{"compound": "NiP2", "space_group": "Pnnm", "method": "r2SCAN meta-GGA", "plasma frequency [eV]": 2.62, "rms Fermi velocity [×10⁵ m/s]": 4.29, "resistivity times mean free path [×10⁻¹⁶ Ω m²]": 35.7, "lowest plasma frequency [eV]": 2.36, "highest plasma frequency [eV]": 2.83, "resistivity times mean free path along best axis [×10⁻¹⁶ Ω m²]": 33.4}
{"compound": "C9H13NO6S", "space_group": "P21", "method": "r2SCAN+rVV10", "electrons per atom (filled shells, N 2p)": 3.9, "band centre from the valence band top (filled shells, N 2p) [eV]": -6.94, "electrons per atom (filled shells, S 3p)": 1.5, "band centre from the valence band top (filled shells, S 3p) [eV]": -6.40}